First-principles data

## B$_{5}$N$_{4}$P (I$\bar{4}$), C-for-N substitution, 1/16 substitution
AM05 results
calculated largest gap near E$_{F}$: 2.619 eV
calculated energy gap between occupied and unoccupied states: 0.000 eV

## Y2C, (10-11) film, about 9 Å thick, with Sc for the outermost Y
HSE06 results
density of states within about 0.2 eV of the Fermi energy: 0.569 states/eV per atom

## WMoCuAl9 (P312), neutral Cu-on-Al antisite (site 1 of 4), 36-atom cell
HSE06 results
density of states within about 0.4 eV of the Fermi energy: 0.389 states/eV per atom

## Fe$_{2}$Co$_{2}$Ni intermetallic (I4mm), (110) surface, film thickness 5.2 Å
PBEsol results
specific surface energy: 2.82 J/m2

## Ga$_{4}$P$_{3}$As (R3m), neutral P-on-As antisite defect (site 1 of 2), 48-atom supercell
GW (G0W0@r²SCAN) results
calculated largest gap near E$_{F}$: 1.874 eV
calculated energy gap between occupied and unoccupied states: 1.874 eV
measured: GaP0.75As0.25 (alloy, F-43m): band gap = 2.12 eV (300 K, indirect, single-crystal epitaxial film, optical measurement)

## thorium telluride (Th$_{7}$Te$_{12}$) (P$\bar{6}$), neutral interstitial C, 38-atom supercell
r²SCAN results
max. displacement of host atoms: 0.368 Å

## Au3Cu (Pm-3m), Y substituting for Au, 1 in 24
r²SCAN+SOC results
density of states within about 0.4 eV of the Fermi energy: 0.320 states/eV per atom

## titanium tantalum germanide (Ti$_{2}$TaGe) (P4/mmm)
r²SCAN results
average volume per atom: 16.3 Å³/atom

## vanadium boride (VB$_{3}$) (R$\bar{3}$m), (11$\bar{2}$0) surface, film thickness 7.3 Å
r²SCAN results
mean nearest-neighbor separation: 1.813 Å
vertical distance between the film's topmost and bottommost nuclei: 5.978 Å
separation of the closest pair of atoms: 1.646 Å

## CaGa2As2O7 (R32), F substituting for O (2-fold site), 1 in 21
PBEsol results
calculated largest gap near E$_{F}$: 3.126 eV
calculated energy gap between occupied and unoccupied states: 0.070 eV

## barium ruthenium iridium arsenide (BaRuIrAs$_{2}$) (I$\bar{4}$m2)
HSE06 results
calculated electronic band gap: 0.00 eV

## scheelite-type ScVO4 (I41/a), Mn substituting for V, 1 in 4
PBEsol+U results
net spin magnetic moment per cell: 1.999 μB
highest spin magnetic moment among all atomic sites: 1.985 μB